First-principles data

Q: What does PBEsol give for the indium cobalt sulfide InCoS2 in R-3m, No. 166?
A: The E_form is -0.42 eV atom⁻¹.

Q: What does MACE-MPA-0 (machine-learned potential) give for the Pt-Cu compound Pt5Cu3 in Cmmm, No. 65?
A: The E_form is -0.12 eV atom⁻¹.

Task: estimate the PET-OMAD-S+D3(BJ) (machine-learned potential) result for Sr6N2BiSb in Fm-3m, No. 225.
Answer: E_form -1.09 eV atom⁻¹

Task: estimate the revTPSS result for LaScOSe2 in P4/nmm, No. 129.
Answer: E_form -2.43 eV atom⁻¹

Q: What does rVV10 give for CH8N4O4Te in P-1, No. 2?
A: The E_form is -0.46 eV atom⁻¹.

Q: What does PBEsol give for L10 iron palladium?
A: The E_form is -0.05 eV atom⁻¹.

Q: What does WC give for the rubidium cadmium germanide Rb2CdGe in Cmcm, No. 63 (remark: doubtful: it includes the strain energy of another functional's geometry)?
A: The E_form is -0.11 eV atom⁻¹.

Q: What does r2SCAN give for MnNi6Cu in P4/mmm?
A: The E_form is -0.07 eV atom⁻¹.